Calculated properties

[HSE06] Sr₃Ge₂O₇ (space group I4/mmm), +1.5% [110] uniaxial strain: calculated lowest direct bandgap = 3.768 eV